DFT results

Formula & Space group & System & Method & Result \\
\hline
Zr5N2 & C2/c & (21-1) face & DFT-PBEsol & vacuum work function 3.18 eV \\
PdNbGe & Pnma & (001) face & r2SCAN+rVV10 & surface energy σ 2.29 J m⁻² \\